First-principles data

| crystal | case | theory | remark | stable charge state for E_F from E_V to E_C in In0.5Ga0.5As [e] |
|---|---|---|---|---|
| O vacancy with added F near the interface of Al2O3 on In0.5Ga0.5As(001) terminated by As | 2.8 Å into amorphous Al2O3 from interface 1, the upper As-terminated In0.5Ga0.5As(001) face against Al2O3 | r2SCAN | one site in one model; shallow levels aren't counted | 1 |